BeAs2 (C2/c) by r2SCAN with the gap of HSE06, with independent particles => highest principal refractive index n_max (1550 nm) 3.40
tetragonal AgHg2AlSe4 (I-42m, No. 121) by r2SCAN with the gap of HSE06, with independent particles => highest principal refractive index n_max (1550 nm) 2.88
tetragonal AgGaSi2As4 (I-4, No. 82) by r2SCAN with the gap of HSE06, with independent particles => highest principal refractive index n_max (1550 nm) 3.88
tetragonal OsBeGe (I4mm, No. 107) by r2SCAN with the gap of HSE06, with independent particles => highest principal refractive index n_max (1550 nm) 4.01
monoclinic AgCuSb2Se4 (P21/c, No. 14) by r2SCAN with the gap of HSE06, with independent particles => highest principal refractive index n_max (1550 nm) 3.84
LiHfRhSn (F-43m) by r2SCAN+rVV10 with the gap of HSE06, with independent particles => highest principal refractive index n_max (1550 nm) 3.99
indium(III) phosphide by r2SCAN with the gap of HSE06, with independent particles => highest principal refractive index n_max (1550 nm) 3.03
rhombohedral LiAsTe2 (R-3, No. 148), gap: HSE06, wavelength: 1550, height: 310 by r2SCAN with the gap of HSE06, with independent particles => highest principal refractive index n_max (1550 nm) 3.20